With PBEsol, we obtain for Cs2RbInF6 (R-3) a static dielectric constant of 9.5.

With PBEsol, we obtain for MgO (magnesium oxide) (R3m) a static dielectric constant of 6.0. When MgO (Fm-3m) is measured, the static permittivity is 9.64 (295 K, from infrared oscillator fit, infrared reflectivity fit).

Calculations on CaZrTi2O7 (C2) with r2SCAN yield a static dielectric constant of 19.0.

Calculations on K2TaBiO6 (Fm-3m) with PBEsol (remark: doubtful) yield a static dielectric constant of 28.3.

Calculations on Rb4ZnSb2 (R-3m) with PBEsol (remark: doubtful) yield a static dielectric constant of 8.4.

Calculations on Al2GaP3 (R3) with r²SCAN+D3(BJ) yield a static dielectric constant of 10.1.

With r2SCAN, we obtain for LuCoH6 (R-3m) ((0001) plane strained biaxially by +0.75%) a static dielectric constant of 45.8.

With r2SCAN, we obtain for Sn2O3 (tin sesquioxide) (P2_1/c) ((001) plane strained biaxially by -1.5%) a static dielectric constant of 17.3.